Si dangling bond back-bonded to one Ge, one O and one Si near the interface of HfO₂/SiO₂ on Si₀.₇₅Ge₀.₂₅(001) pseudomorphically strained to Si, 0.6 Å into the Si0.75Ge0.25 from interface 1, the upper (001) face of Si0.75Ge0.25 against SiO2, total charge 0, reaction: Si-H → bare Si + H in a nearby bond by HISS + transition-state theory with a kT/h prefactor (remark: one path at one site in one model; the same calculation in HSE06 missed its lab check) → log10 of the ZPE-corrected forward rate constant in s⁻¹ at 125 °C -30.1, log10 of the ZPE-corrected forward rate constant in s⁻¹ at 400 °C -12.3, zero-point-corrected log10 of the reverse reaction rate in s⁻¹ at 125 °C 1.6, zero-point-corrected log10 of the reverse reaction rate in s⁻¹ at 400 °C 6.5
the gas-phase reaction ZrCp2(OiPr)2 → ZrCp2(OiPr) + OiPr by r2SCAN-D4//PBE0-D3(BJ) (remark: not checked against measurements) → ΔH_diss(298 K) of the bond 385.6 kJ mol⁻¹